Simulation summary

Calculations on monoclinic In₅GaSb₅As [Cm] with r2SCAN yield an enthalpy of mixing ΔH_mix from the Cm end members In₅GaAs₆ and In₅GaSb₆ of 22.64 meV atom⁻¹.